Mn2FePtPd2 (P4mm), -1.5% uniaxial strain along [110]
functional: LDA (VWN)
remark: not the ground state
total magnetic moment per atom: 2.00 μ_B/atom

Sr$_2$LuFeO$_6$ (#225)
functional: PBEsol+U
total magnetic moment per atom: 0.30 μ_B/atom

MgMnCoPt (#111)
functional: AM05
total magnetic moment per atom: 1.13 μ_B/atom

Mn4Co5 (I4/mmm), +3.6% uniaxial strain along [100], other dimensions held
functional: GGA-PBEsol
total magnetic moment per atom: 2.04 μ_B/atom

VPtAl (#194), in the unit cell of MnPtAl
functional: AM05+SOC
total magnetic moment per atom: 0.16 μ_B/atom

OsCl$_2$F$_6$ (#148)
functional: r²SCAN+D3(BJ)
total magnetic moment per atom: 0.22 μ_B/atom

UAg$_2$Si$_2$ (#139)
functional: PBEsol+SOC
total magnetic moment per atom: 0.00 μ_B/atom

NaCrHfTe4 (Cm), spins alternating (010) planes
functional: HSE
total magnetic moment per atom: 0.00 μ_B/atom

Hf2Co6C (Fm-3m)
functional: vdW-DF-cx
total magnetic moment per atom: 0.14 μ_B/atom

V$_2$CoNiSi$_2$ (#115)
functional: AM05
remark: doubtful
total magnetic moment per atom: 0.00 μ_B/atom

NiZr$_4$N$_5$ (#87)
functional: optB88-vdW
total magnetic moment per atom: 0.14 μ_B/atom

ErZnSn (P63/mmc)
functional: r²SCAN
total magnetic moment per atom: 0.94 μ_B/atom